Simulation summary

formula; symmetry; case; measured; functional; remark; result
BaYB₂O₆; R3̄; -; -; WC; -; lowest zone-center optical phonon frequency (negative if imaginary) 37.96 cm^-1
ZnTiO₃; P1̄; (001) plane strained biaxially by +1%; unstrained ZnTiO3 (R-3): band gap 3.06 eV; PBEsol+DMFT; -; calculated band gap 4.1 eV
Hf₂ZrAlC₄; Pmmm; -; -; vdW-DF-C09; -; DOS within ~0.2 eV of E_F 0.385 states/eV per atom
FeCuO; P4/nmm; -; -; PBEsol; "not the ground state; doubtful"; net magnetic moment μ 1.0 μ_B/atom